Simulation summary

an O vacancy near the interface of SiO2 on the polar faces of Al0.25Ga0.75N (2.6 Å inside a-SiO2, from interface 1, the metal face (0001) of Al0.25Ga0.75N against SiO2, at a 2-fold Si-coordinated site) was studied in HSE (remark: one site in one model; shallow levels aren't counted), where its energetically favoured charge state with EF at the top of the Al0.25Ga0.75N valence band equals 2 e and its charge state with the lowest formation energy for EF at the CBM of Al0.25Ga0.75N equals 0.00 e.

Within rev-vdW-DF2, Ni(CH3)Cl* → NiCl* + CH3* on Al-terminated Ni2Al3(10-11) (remark: this method missed its lab check; the saddle has no imaginary mode on a rigid slab) is found to have an activation energy from the adsorbed reactant of 0.25 eV.

Ga-site Zn neighboring a Li interstitial in beta-Ga2O3 (C2/m) (charge +2, spin 1, on the Ga site with 4 O at a mean 1.84 Å, about Cs symmetry, nucleus: Ga with 4 O at 1.82 to 1.86 Å, 3.25 Å from the atom with the most spin, mean of 2 alike) was studied in DD-PBE0 on HSE06 geometries (remark: the isotropic part lacks core polarization), where its A_iso(⁶⁹Ga) equals -10.0 MHz and its axial hyperfine coupling constant b of ⁶⁹Ga (with A∥ = a + 2b) equals 0.25 MHz.

Within rev-vdW-DF2, Cu(CH3C(O)CHC(CH2)O) adsorbed on Al/Cu-terminated θ-CuAl2(101) (remark: some starts fell apart, so it may be short-lived) is found to have a longest C-O bond length in the adsorbate of 1.35 angstrom.

cubic Ru (Fm-3m) (tensile axis ∥ [211], all other σij = 0) was studied in r²SCAN (remark: past the first instability in r2SCAN), where its σ_true at 20% tensile strain equals 47.6 GPa, its σ_true at 21.2% tensile strain equals 46.8 GPa and its σ_true at 22.5% tensile strain equals 44.5 GPa.

An ordered monolayer of the amine C4H11N (R-NH2 → RNH2*, R = butyl) on clean ZrN(100) (packing density 4.77 molecules/nm², 1 per supercell) was studied in rev-vdW-DF2 (remark: this kind of calculation missed its lab check; such tilts were far too large), where its chain tilt θt away from the perpendicular to the surface equals 22 degrees.

Zr-site Sc neighboring Zr-site Sc in monoclinic ZrO2 (spin-1/2 center with charge -1 and roughly C1 symmetry) was studied in DD-PBE0 on HSE06 geometries (remark: this charge is never the stable one), where its total net spin on oxygen atoms equals 1.03 electrons, its total net spin on scandium atoms equals -0.02 electrons and its total net spin on zirconium atoms equals -0.02 electrons.

O-site N neighboring O-site N in tetragonal GeO2 (charge 0, spin 1, about C2h symmetry, nucleus: N with 3 Ge at 1.91 to 1.94 Å, part of the defect and with the most spin, mean of 2 alike) was studied in r2SCAN on HSE06 geometries, where its quadrupolar coupling constant CQ for nitrogen-14 equals 3.67 MHz and its ∫(ρ↑ − ρ↓) dV over the atom's Voronoi cell equals 0.875 electrons.

H substituting for one Rh atom 0.7 Å beneath the stepped Rh(211) surface (H sitting off-center within the vacancy, E_f of the vacancy included) was studied in RPBE on rescaled rev-vdW-DF2 geometries (remark: the same calculation in rev-vdW-DF2 missed its lab check on pure metals), where its E_subst(H_Rh) relative to ½ H2(g) and Rh(s) equals 0.75 eV and its solute segregation energy (zero at the corresponding site 4.5 Å deep, negative where this site is more stable) equals -0.99 eV.

An F atom (bonded to C; F-C 1.31 Å; one of 2 alike) of intact adsorbed hexafluoroacetylacetone (enol) on fluorinated monoclinic HfO2(001) surface with 7.6 bridging F atoms per nm² (adsorbed at a surface density of 0.95 × 10¹⁴ per cm²) was studied in HSE06 ΔSCF on r2SCAN+rVV10 geometries (remark: its lab check passed, but had no case like this; one of several forms of this termination; the surface is metastable, as it has a lower form; at best metastable, as a reacted form is lower), where its F 1s binding energy (referenced to the vacuum level of the adsorbate-free surface, calibrated to one measured line) equals 694.34 eV.

Within HSE, O-site C neighboring Al-site Hf in alpha-Al2O3 (R-3c) (most favourable atomic arrangement for each defect charge) (remark: the supercell may bias an open shell's anisotropy; not checked against measurements) is found to have a formation energy relative to the unstrained crystal at -1.5% hydrostatic volume strain, defect charge 0 of 376 meV, a formation energy relative to the unstrained crystal at +1.5% hydrostatic volume strain, defect charge 0 of -366 meV, a strain-induced shift in formation energy under -2% in-plane biaxial strain on (001), charge state q = 0 of 850 meV, a strain-induced shift in formation energy under +2% in-plane biaxial strain on (001), charge state q = 0 of -808 meV, an E_form(ε = -1%) − E_form(ε = 0), uniaxial σ ∥ [100], q = 0, lowest-energy orientation of 144 meV and an E_form(ε = +1%) − E_form(ε = 0), uniaxial σ ∥ [100], q = 0, lowest-energy orientation of -147 meV.

one adsorbed Pt atom on an Ag(110) substrate was studied in GGA-PBEsol (remark: the same calculation in r2SCAN+rVV10 missed its lab check on metal adatoms; the adatom is metastable, as it's lower once it enters or rearranges the surface), where its Ead, free-atom reference (negative for exothermic adsorption) equals -5.323 eV.

Within r2SCAN on HSE06 geometries, Fe on Hf's site in HfSiO4 (I41/amd) (charge +1, spin 7/2, about C1 symmetry, nucleus: O with 1 Si at 1.66 Å and 1 Hf at 2.13 Å, 2.82 Å from the atom with the most spin) is found to have a ¹⁷O quadrupole coupling constant of -9.52 MHz and a ∫(ρ↑ − ρ↓) dV over the atom's Voronoi cell of 0.609 electrons.

A Zn atom (bonded to 4 O; 3.94 Å from the defect) at an O vacancy with one H 2.8 Å away (charge -1; as H on metal; the missing O was bonded to 1 Ga and 2 Zn; the metals nearest to the vacant site are Zn at 1.5 Å, Ga at 1.6 Å, Zn at 1.9 Å, Zn at 3.2 Å and Zn at 3.5 Å) in amorphous Ga-Zn oxide (Ga:Zn = 1:5) was studied in r²SCAN (remark: such values missed their lab check; a learned potential made the glass; metals trap two of the electrons, and in HSE06 such forms are almost never as stable as charge +1; the sign means little, as η is near 1), where its ⁶⁷Zn NQCC (C_Q) equals 21.0 MHz and its asymmetry parameter of the nuclear quadrupole interaction equals 0.93.

An ordered monolayer of the amine C18H39N (R-NH2 → RNH2*, R = octadecyl) on bare WC(0001), ending in W (packing density 5.47 molecules/nm², 2 per supercell) was studied in optB88-vdW on rev-vdW-DF2 geometries (remark: not checked against measurements), where its ΔE_rxn per molecule (vs uncoated surface + gas, negative if favourable) equals -3.10 eV.

Within r²SCAN, a •N≡Ga3 dangling bond with an added F, near the interface of Al2SiO5 on GaN(0001) (depth 1.2 Å in the GaN, N-polar (000-1) face against Al2SiO5, interface 2) (remark: one site in one model; the site was built around H, so may be tight; a lower structure may be missing; the passivant doesn't stay bonded at the defect; the defect moves or rebonds away from this site; its depth differs with its charge; not checked against measurements) is found to have a binding energy (bound if positive) versus interstitial F at a depth of 5.1 Å in GaN, Fermi energy at mid-gap of GaN of 2.87 eV and a fluorine binding energy (> 0 if bound) relative to the interstitial 5.1 Å within GaN, EF at the CBM of GaN of 2.40 eV.

the one-electron, one-H⁺ reduction of [WOCl(OH)2(H2O)2] to [WCl(OH)3(H2O)2] in aqueous solution was studied in PBE0-D3(BJ)/SMD//B3LYP-D4 with 12 explicit outer waters (remark: the method's mean absolute error on like measurements is 0.19 V), where its standard electrode potential relative to the standard hydrogen electrode (SHE) equals -0.60 V.

An O atom (bonded to 1 In and 2 Ga; 3.03 Å from the defect) at interstitial H (charge +1; as a hydroxyl; nearest metals Ga at 2.4 Å, Ga at 2.4 Å, Ga at 2.8 Å, Zn at 3.0 Å and Ga at 3.1 Å) in amorphous In-Ga-Zn oxide (In:Ga:Zn = 1:4:1) was studied in r²SCAN (remark: not checked against measurements; a learned potential made the glass; without the cell's charged background, about 0.2 eV higher per unit of positive charge; with the core hole its sign may differ), where its O 1s BE shift (initial state only) vs. mean O BE of the defect-free film equals -0.11 eV and its initial-state ΔBE(O 1s) vs. the same atom without the defect equals 0.06 eV.

The etch reaction LaCl3(s) + en(g) → LaCl3(en)(g) (en = ethylenediamine) of bulk solid LaCl3 (P63/m) was studied in ωB97M-V//r2SCAN+rVV10 (remark: only r2SCAN+rVV10 has a lab check's verdict), where its overall reaction energy per removed atom equals 1.60 eV.

Within PBEsol on HSE06 geometries, Hf-site Sr neighboring a vacant O site in ordered Hf0.5Zr0.5O2 (Pc) (polar orthorhombic phase, Hf and Zr in alternate (001) planes, charge +1, spin 1/2, on the O site with 2 Hf and 1 Zr at a mean 2.11 Å, about C1 symmetry, nucleus: O with 1 Hf at 2.11 Å, 2 Zr at 2.17 to 2.18 Å and 1 Sr at 2.72 Å, 2.67 Å from the atom with the most spin) (remark: this charge is never the stable one; the sign means little, as η is near 1) is found to have a ¹⁷O quadrupole coupling constant of -1.55 MHz.

the transition state of the gas-phase protolysis Ti(NH2)2I2 + NH3 → Ti(NH2)3I + HI (singlet path) was studied in ωB97X-D3(BJ), where its r(Ti–I) for the bond being broken equals 4.31 angstrom, its order of the breaking titanium-iodine bond from Mayer analysis equals 0.04, its r(H–N) for the bond being broken equals 1.61 angstrom, its order of the breaking hydrogen-nitrogen bond from Mayer analysis equals 0.18, its Ti-N distance (forming bond) equals 1.93 angstrom and its forming-bond Ti-N Mayer BO equals 0.94.

Within RPBE on rescaled r2SCAN geometries, the interstitial-interstitial C–H complex in cubic Co (Fm-3m) (pair at 4.98 Å in a cell of 108 lattice sites, no bridging host atoms, 6 Co in the first shell of C, 6 in that of H) (remark: not checked against measurements) is found to have a binding energy (positive for attraction) of 0.008 eV.

C interstitial near the nitrided SiO2/4H-SiC interface on the polar (0001) and (000-1) faces (2.2 Å into the amorphous SiO2 from interface 2, the C face, (000-1), of 4H-SiC against nitrided SiO2, bonded to 1 O + 1 Si at charge +2, bonded to 1 O + 2 Si at charge -2) was studied in HSE (remark: one site in one model; a metastable level; includes a wider rearrangement of the stack; this method missed its lab check), where its E_opt(+1 → 0) above EV of 4H-SiC equals 1.42 eV, its E_rel (q: +1 → 0, after the vertical transition) equals 0.98 eV, its E_opt(0 → +1) above EV of 4H-SiC equals -0.03 eV, its E_rel (q: 0 → +1, after the vertical transition) equals 0.47 eV and its configuration coordinate displacement ΔQ for the +1/0 transition equals 1.5 amu^½ Å.

Within r2SCAN+rVV10, the ligand transfer F* + Al(C2H5)3 → C2H5* + AlF(C2H5)2, which hands C2H5 to a top Al atom (originally bonded to 4 F and 2 O) on amorphous AlOF model (1.39 nm² surface cell) (remark: this method missed its lab check on barriers; a higher saddle may lie on the way; a lower path may exist; one site of one small amorphous model; the saddle may be that of another motion; the starting site has a lower form) is found to have a forward activation barrier starting from the adsorbed reactant of 1.41 eV, an ETS relative to the separated reactants of -0.05 eV and a reverse barrier from the adsorbed products of 1.39 eV.

The band of the symmetric C-H stretch of CH3 bonded to three Mo (one mode per cell) at the reacting site before the step Me* + H* → CH4 (earlier: CH4 dissociates at a bond to H) on Mo(110) with no preadsorbed species (cell area 1.1 nm²) was studied in GGA-PBEsol (remark: such values missed their lab check in r2SCAN+rVV10), where its harmonic frequency ω equals 2626 1/cm.

Within r2SCAN+rVV10, the band of the twist of NH2 bonded to Hf and Si (mixed with the wag of NH2 bonded to Hf and Si; 2 modes per cell) at the reacting site before the step N-HfCl3* + N2H4 → N-HfCl2(NHNH2)* + HCl (earlier: HfCl4 binds at N-H and loses Cl as HCl) on β-Si3N4(0001) (NH2: 6.0 nm⁻², NH: 6.0 nm⁻²) (cell area 1.5 nm²) (remark: such values missed their lab check in r2SCAN+rVV10) is found to have a harmonic band position averaged over modes with intensities as weights of 972 1/cm and a harmonic frequency ω of the deuterated analog (D for H) of 743 1/cm.

An N vacancy (charge +1; 4.3 Å into the amorphous Si3N4 from the interface; nearest its centre are Si at 1.6 Å, Si at 1.7 Å and Si at 2.6 Å) in a stack of Si3N4/Si(001) was studied in PBEsol on HSE06 geometries (remark: atoms' shifts narrowly missed their lab check; one small model of the interface), where its defect-induced initial-state Si 2p CLS of a single atom at 1.6 Å from the centre of the defect equals 0.42 eV, its defect-induced initial-state Si 2p CLS of a single atom at 1.7 Å from the centre of the defect equals 0.46 eV, its defect-induced initial-state Si 2p CLS of a single atom at 2.6 Å from the centre of the defect equals 1.06 eV, its defect-induced ΔEB(N 1s) (initial state, averaged over 2 atoms 2.7 Å from the defect center) equals 0.61 eV, its defect-induced initial-state N 1s CLS of a single atom at 2.8 Å from the centre of the defect equals 1.42 eV and its initial-state N 1s binding-energy shift caused by the defect (one atom 2.9 Å from the defect's centre, the 4th highest in value of 4 sorts there) equals 0.19 eV.

Within r2SCAN ΔSCF, a Ta atom (bonded to 1 H at 1.78 Å, 2 O at 2.03 to 2.10 Å and 5 N at 2.25 to 2.44 Å; bonded to the added H; 0.5 Å outside the electrode's outer plane) at interstitial H (1.8 Å into the amorphous HfO2 from the electrode's outer plane) in a stack of TaN(001)/amorphous HfO2/TaN(001) with an excess of 4.8 O atoms nm⁻² (remark: atoms' shifts narrowly missed their lab check; one small model of the interface; the stack has a lower, rebuilt form) is found to have a Ta 4f chemical shift with respect to TaF5 vapour (solid's binding energy from the Fermi level, vapour's from the vacuum level) of -10.81 eV and a ΔBE of Ta 4f (reference: mean line inside the electrode, defect absent) of 1.05 eV.

an extra W atom in amorphous Ru50Ti50 (relaxed from the largest voids, mean over sites) was studied in r²SCAN (remark: not checked against measurements; a learned potential made the glass), where its dissolution energy relative to bulk W equals 1.09 eV and its E_sol at the saddle point of the easiest hop, referenced to bulk W equals 2.13 eV.

Within r²SCAN, an O atom (bonded to 4 In; 2.58 Å from the defect) at an O vacancy holding one H (charge +1; as H on metal; the missing O was bonded to 3 In and 1 Ga; nearest metals In at 2.0 Å, In at 2.1 Å, Ga at 2.1 Å, In at 2.7 Å and Ga at 3.7 Å) in amorphous indium gallium oxide with an atomic In:Ga ratio of 3:1 (remark: not checked against measurements; a learned potential made the glass; without the cell's charged background, about 0.2 eV higher per unit of positive charge; with the core hole its sign may differ) is found to have an O 1s BE shift (initial state only) vs. mean O BE of the defect-free film of 0.40 eV and an initial-state ΔBE(O 1s) vs. the same atom without the defect of 0.12 eV.

Within r2SCAN ΔSCF, B-site Be neighboring a N antisite on the B site in hexagonal BN (at the measured lattice, charge -1, atom: N with 3 N at 1.42 to 1.50 Å, part of the defect) (remark: such values missed their lab check) is found to have a N 1s BE shift vs. pristine crystal of 2.31 eV, a N 1s initial-state CLS vs. defect-free bulk of 2.58 eV and a final-state contribution to the N 1s core-level shift relative to the perfect crystal of -0.27 eV.

Within HSE, Si on Ga's site next to a vacancy of P in zinc-blende GaP (F-43m) (charge +1, spin 1/2, about Cs symmetry, nucleus: P with 1 Si at 2.29 Å and 3 Ga at 2.39 Å, 2.29 Å from the atom with the most spin) (remark: this charge is never the stable one; the isotropic part lacks core polarization) is found to have a ³¹P isotropic hyperfine interaction a_iso of 50.7 MHz and a ³¹P dipolar HFC A_dip (A∥ = A_iso + 2A_dip) of 13.3 MHz.